Q: What does r²SCAN with half a core hole give for an O atom (neighbours Ga at 1.80 Å (which has 4 O), Zn at 1.92 Å (4 O), Zn at 1.98 Å (5 O)) in InGaZnO$_{4}$ in the amorphous phase (quenched, defect-free, sample ID 8, 1 eV broadening applied, energy calibrant: measured ZnO peak) (remark: such values missed their lab check; a learned potential made the glass)?
A: The onset energy of the oxygen K-edge NEXAFS spectrum at the 0.25 Mb level is 531.97 eV, the normalized first moment of the O K-edge XAS spectrum over 528–548 eV is 539.27 eV, the oxygen K-edge absorption peak energy (1st of 2 peaks) is 536.1 eV and the energy position of oxygen K-edge XANES peak 2 of 2 is 541.8 eV.